DFT results

When Mg2Ga2O5 in #12 is calculated with r²SCAN, the density is 4.99 g/cm³ and the energy above competing phases is 32 meV/atom.

We ran r²SCAN on LaFe2SiC in #63 and found that its volume is 15.1 Å³/atom.

When a (21-32)-oriented Mn2Al5 surface in #194 is calculated with r²SCAN, the work function is 4.22 eV.

We ran r²SCAN on LiMn2CuAs2 in #115 and found that its volume is 17.0 Å³/atom.

When Rb3AgO(NO3)F in #174 is calculated with r²SCAN, the volume is 20.8 Å³/atom.

We ran r²SCAN on barium sulphate (BaSO4) in #63 and found that its energy of formation is -2.38 eV/atom. In experiments on BaSO4 (Pnma), the formation enthalpy is -1473.2 kJ/mol (298 K).

When K3Ni3GeTa3O17 in #156 is calculated with r²SCAN, the density is 6.63 g/cm³, the energy above competing phases is 69 meV/atom and the cohesive energy is 5.50 eV/atom.

When In4C in Pmma is calculated with r²SCAN, the energy of formation is 0.03 eV/atom.